First-principles data

When NiSn<sub>4</sub> (I4/mmm, #139) (under biaxial strain of -2.4% in the (001) plane) is calculated with HSE06, the V/N is 23 A^3/atom. We ran PBEsol on Na<sub>2</sub>AcYS<sub>4</sub> (P2/m, #10) (P = 3 GPa) and found that its V/N is 23 A^3/atom.